{"formula": "PTa", "sg": "Cmcm", "xc": "DFT-r2SCAN", "density of states N(E) averaged over approximately E_F ± 0.2 eV [states/eV per atom]": 0.393, "mean Fermi speed [10⁵ m/s]": 5.568}